DFT results

formula; symmetry; method; remark; net magnetization [Bohr magnetons per atom]
Fe5ZrGe; Pmma; r2SCAN meta-GGA; the magnetic order is undecided; 1.8
Al2Te2S; Cmc21; r²SCAN+rVV10; -; 0.0
TaZn; Imma; r2SCAN meta-GGA; -; 0.0
Sr2RhSe3F; Pca21; r2SCAN meta-GGA; -; 0.0
Cu4NiO5; C2/c; r²SCAN+U; -; 0.0
Sn3SiO5; Pmc21; r²SCAN+rVV10; -; 0.0
NiFeSi; Pnma; DFT (PBEsol); -; 0.5
ScFeCaO4; Pnma; r²SCAN+U; -; 0.0
BaZnSbTe4; P21/c; r²SCAN+rVV10; -; 0.0
Nb2CrO6; P42/mnm; r²SCAN+U; -; 0.0
IrAlSr2S5; P-1; r2SCAN meta-GGA; -; 0.0
manganese sulfide; P-3m1; r²SCAN+rVV10; -; 0.0
strontium iodide; Pbca; r²SCAN+rVV10; -; 0.0
Al6Pd3Fe2Li; P-3m1; r2SCAN meta-GGA; -; 0.0
Nb9PdAs7; P-6; r2SCAN meta-GGA; -; 0.0
Fe2SBr2; C2; r2SCAN meta-GGA; -; 0.0
VY2Te5; C2/m; r²SCAN+rVV10; the magnetic order is undecided; 0.0
MnHf2TaN5; Cmcm; r2SCAN meta-GGA; -; 0.0
PbAlF7; Imma; r2SCAN meta-GGA; -; 0.0
Mn2TaB4; Immm; r2SCAN meta-GGA; -; 0.7
IrGa2O5; P2/m; r²SCAN+rVV10; the magnetic order is undecided; 0.0
Nb5B2N2; Cmmm; r2SCAN meta-GGA; -; 0.0
GeIr2O7; Pnna; r²SCAN+rVV10; -; 0.0
Fe3CrAs3; C2/m; r²SCAN+rVV10; the magnetic order is undecided; 0.1
SnTeS4; P2/c; r2SCAN meta-GGA; -; 0.0
CoRu2S6; Pbca; r²SCAN+rVV10; the magnetic order is undecided; 0.1
PbWS4; I41/a; r²SCAN+rVV10; -; 0.0
NiVSi2; P21/m; r2SCAN meta-GGA; -; 0.0
ZrPdCoO6; P-31m; r²SCAN+U; -; 0.0
Ni2MnVSb2; F-43m; r2SCAN meta-GGA; -; 1.0
ScWAs3; Pbcm; r²SCAN+rVV10; -; 0.0
Ni4Cr3V9; P42/mmc; r2SCAN meta-GGA; -; 0.0